Within PBE, AlZn$_{2}$Ni$_{3}$ (P4/mmm, tetragonal) (uniaxial strain ∥ [110]: +2.4%, transverse dimensions constant) is found to have a theoretical band gap of 0.0 eV.
Ni$_{6}$FeMn (P4/mmm, tetragonal) was studied in PBE, where its volume equals 11 Å3/atom.